a-SiO₂ with 4.1 surface OH sites per nm², band of the torsion of OH bonded to Si (one mode per cell) at the reacting site after the step O-H* + O-Hf(OH)3* → (O)2Hf(OH)2* + H2O (earlier: HfCl4 binds at O-H and loses Cl as HCl, then H2O replaces the grafted group's Cl with OH, releasing HCl (three times)), A_cell = 1.5 nm² | PBEsol (remark: not checked against measurements; one small patch, and a learned potential made the glass; the product may have lower forms; rough, from few k-points) | infrared intensity (per cell, summed over both in-plane directions): 32 km/mol